Q: What does r²SCAN on HSE06 geometries give for the (N_O–B_Mg) defect complex in periclase (MgO) (charge -1, spin 1/2, about Cs symmetry, nucleus: Mg with 5 O at 2.02 to 2.15 Å, 1 N at 2.09 Å and 1 B at 2.38 Å, 2.38 Å from the atom with the most spin) (remark: this charge is never the stable one; the isotropic part lacks core polarization)?
A: The isotropic HFCC of magnesium-25 is -5.83 MHz and the anisotropic ²⁵Mg hyperfine coupling constant b (A∥ = a + 2b) is -0.13 MHz.